DFT results

BBa<sub>2</sub>BrN<sub>2</sub> (space group R-3m, no. 166) / r2SCAN+rVV10 / field gradient Vzz (Ba) 14.9 ×10²¹ V/m² / field gradient's asymmetry (Ba) 0.00 / quadrupole coupling size (Ba) 85.1 MHz / highest NQR line (Ba) 42.5 MHz / field gradient Vzz (B) -3.45 ×10²¹ V/m² / field gradient's asymmetry (B) 0.00
Ca3PuN4 (space group C2/m) / r2SCAN / magnetic moment 0.12 μB per atom
C24H22N4O6 (space group P-1) / r2SCAN+rVV10 / formation energy -0.20 eV per atom
Y6SnP2S3 (space group C2/m) / r2SCAN / bulk modulus 82 GPa
BaPSc (space group P4/nmm, no. 129) / r2SCAN+rVV10 / states at the Fermi level per eV per atom of its element (Ba 5d) 0.51 / states at the Fermi level per eV per atom of its element (Sc 3d) 0.99 / states at the Fermi level per eV per atom of its element (P 3p) 0.11
Co<sub>5</sub>Ga<sub>4</sub>Ti (space group P4/mmm, no. 123) / r2SCAN / volume 12.0 Å³ per atom
La4RhSe2S (space group P2/m) / r2SCAN+rVV10 / resistivity times mean free path along worst axis 40.0 ×10⁻¹⁶ Ω m²
CoGa<sub>5</sub>Yb (space group P4/mmm, no. 123) / r2SCAN / states at the Fermi level per eV per atom of its element (Yb 5d) 0.30 / states at the Fermi level per eV per atom of its element (Yb 4f) 0.68 / states at the Fermi level per eV per atom of its element (Co 3d) 0.67 / states at the Fermi level per eV per atom of its element (Ga 4s) 0.028 / states at the Fermi level per eV per atom of its element (Ga 4p) 0.18